InGaZnO$_4$ (amorphous, low density, 5.24 g/cm³), Ga atom (bonded to 4 O at 1.80 to 1.96 Å), defect-free, quenched sample 6 by r²SCAN (remark: such values missed their lab check; a learned potential made the glass) -> quadrupole coupling C_Q of ⁷¹Ga -24.9 MHz, field-gradient asymmetry η 0.79